## hydroxyl-covered monoclinic HfO₂(-111) with OH densities of 2.3 nm⁻² (terminal) and 2.3 nm⁻² (bridging), C atom (bonded to 3 H and N; one of 2 alike) of intact adsorbed HNMe2, 0.76 nm⁻² coverage
r2SCAN ΔSCF on r2SCAN+rVV10 geometries results
remark: not checked against measurements
core-level C 1s binding-energy shift (relative to C bonded to 3 H and N in gaseous HNMe2): -0.79 eV
initial-state part of the C 1s shift (relative to C bonded to 3 H and N in gaseous HNMe2): 0.58 eV
final-state (screening) part of the C 1s shift (relative to C bonded to 3 H and N in gaseous HNMe2): -1.37 eV

## adsorbate-free Al(111), C atom (in C2H5Zn; bonded to 2 H, C and Zn) of reacted ZnEt2 (split into C2H5Zn (on Al) and C2H5 (on Al)), 0.91 nm⁻² coverage
r2SCAN ΔSCF on r2SCAN+rVV10 geometries results
remark: not checked against measurements; other products may be lower
core-level C 1s binding-energy shift (relative to C bonded to 2 H, C and Zn in gaseous ZnEt2, after adding the adsorbate-free surface's work function): -2.06 eV
initial-state part of the C 1s shift (relative to C bonded to 2 H, C and Zn in gaseous ZnEt2, after adding the adsorbate-free surface's work function): 0.19 eV
final-state (screening) part of the C 1s shift (relative to C bonded to 2 H, C and Zn in gaseous ZnEt2, after adding the adsorbate-free surface's work function): -2.25 eV

## bare Cu(111), C atom (bonded to H and 2 O) of intact adsorbed HCOOH, coverage 1.14 per nm²
r2SCAN ΔSCF on r2SCAN+rVV10 geometries results
remark: not checked against measurements
ΔE_B(C 1s) with Φ of the adsorbate-free surface added, referenced to the C site bonded to H and 2 O in gaseous HCOOH: -3.20 eV
initial-state part of the C 1s shift (relative to C bonded to H and 2 O in gaseous HCOOH, after adding the adsorbate-free surface's work function): 1.28 eV
final-state (screening) part of the C 1s shift (relative to C bonded to H and 2 O in gaseous HCOOH, after adding the adsorbate-free surface's work function): -4.48 eV

## bare AlN(10-10), C atom (in C5H7O2; bonded to O and 2 C, and to N of the surface) of reacted acetylacetone (enol) (split into C5H7O2 (on Al and N) and H (on N)), coverage 1.08 per nm²
r2SCAN ΔSCF on r2SCAN+rVV10 geometries results
remark: not checked against measurements; other products may be lower
C 1s binding energy shift vs. gas-phase acetylacetone (reference C bonded to O and 2 C, bond lengths to non-H atoms 1.25, 1.43 and 1.50 Å): -1.31 eV
initial-state part of the C 1s shift (relative to C bonded to O and 2 C in gaseous Hacac, 1.25, 1.43 and 1.50 Å from its heavy neighbours): 0.15 eV
final-state (screening) part of the C 1s shift (relative to C bonded to O and 2 C in gaseous Hacac, 1.25, 1.43 and 1.50 Å from its heavy neighbours): -1.46 eV

## 4H-SiC in P63mc, As on Si's site next to interstitial O, 4H polytype, charge -1, on the Si site with 4 C at 1.88 to 1.89 Å, atom: C with 3 Si at 1.84 to 1.97 Å, 1 As at 1.94 Å and 1 O at 2.35 Å, 1.9 Å from the defect
HSE06 ΔSCF on r2SCAN geometries results
remark: such values missed their lab check
C 1s BE shift referenced to the same crystallographic site in the pristine host: 0.03 eV
C 1s core-level shift with respect to the site-averaged pristine bulk value: 0.00 eV

## adsorbate-free Co(0001), C atom (in CH3; bonded to 3 H, and to 3 Co of the surface; one of 2 alike) of reacted AlMe3 (split into CH3Al (on Co) and 2 × CH3 (on Co)), 1.19 nm⁻² coverage
PBEsol ΔSCF on r2SCAN+rVV10 geometries results
remark: not checked against measurements; other products may be lower
ΔBE(C 1s) vs. C bonded to 3 H and Al in AlMe3(g) (adsorbate-free surface work function added): -0.43 eV

## bare CoSi2(111), ending in a Si-Co-Si trilayer, C atom (in C2CoNO3; bonded to O and Co; one of 2 alike) of reacted Co(CO)3(NO) (split into C2CoNO3 (on Co and Si) and CO (on Co)), coverage 0.91 per nm²
r2SCAN ΔSCF on r2SCAN+rVV10 geometries results
remark: not checked against measurements; other products may be lower
C 1s BE shift (adsorbate-free surface WF added, ref. C bound to O and Co in Co(CO)₃(NO) gas): -2.19 eV
initial-state part of the C 1s shift (relative to C bonded to O and Co in gaseous Co(CO)3(NO), after adding the adsorbate-free surface's work function): 0.41 eV
final-state (screening) part of the C 1s shift (relative to C bonded to O and Co in gaseous Co(CO)3(NO), after adding the adsorbate-free surface's work function): -2.60 eV

## bare α-Al2O3(0001), C atom (bonded to 3 H and C; C-C 1.47 Å) of intact adsorbed acetylacetone (enol), coverage 0.73 per nm²
r2SCAN ΔSCF on r2SCAN+rVV10 geometries results
remark: not checked against measurements; at best metastable, as a reacted form is lower
ΔE_B(C 1s) relative to C bound to 3 H and C (non-H neighbor at 1.49 Å) in the free Hacac molecule: -0.11 eV
initial-state part of the C 1s shift (relative to C bonded to 3 H and C in gaseous Hacac, 1.49 Å from its heavy neighbour): 0.85 eV
final-state (screening) part of the C 1s shift (relative to C bonded to 3 H and C in gaseous Hacac, 1.49 Å from its heavy neighbour): -0.96 eV